DFT results

Y2W3Si4 (space group Pnma); DFT-r2SCAN; shear modulus: 110 GPa; Young's modulus E: 273 GPa